| Crystal | Case | Functional | Remark | Electric quadrupole interaction constant C_Q(⁶⁷Zn) [MHz] | η (EFG) |
|---|---|---|---|---|---|
| amorphous InGaZnO₄ | Zn atom (bonded to 5 O at 1.94 to 2.40 Å), undefected host, quenched structure no. 1 | r²SCAN | such values missed their lab check; a learned potential made the glass | -17.1 | 0.36 |